Simulation summary

## bixbyite In2O3 (Ia-3), Ga-for-In substitution neighboring a N-for-O substitution, charge +2, spin 1/2, on the In site with 6 O at a mean 2.19 Å, about C1 symmetry, nucleus: In with 5 O at 2.10 to 2.17 Å, 3.04 Å from the atom with the most spin
PBEsol on HSE06 geometries results
C_Q(¹¹⁵In): 311 MHz
spin density integrated over the atom's Voronoi cell: 0.014 electrons